Calculated properties

dibismuth triselenide (Bi2Se3) (Pnma), (001) surface plane, thickness t = 11.4 Å
functional: MS2
remark: doubtful: it includes the strain energy of another functional's geometry
surface formation energy: 0.25 J/m²

RuIr (Pmmn), (001) surface plane, thickness t = 9.5 Å
functional: rev-vdW-DF2
remark: doubtful: it includes the strain energy of another functional's geometry
surface formation energy: 4.08 J/m²

FeNiB2 (P21/m), (010) surface plane, thickness t = 6.0 Å
functional: PET-MAD-S 1.6 (machine-learned potential)
surface formation energy: 3.05 J/m²

ordered ZnS0.5Te0.5 (R3m), (11-20) surface plane, thickness t = 8.1 Å
functional: LDA
remark: doubtful: it includes the strain energy of another functional's geometry
surface formation energy: 0.41 J/m²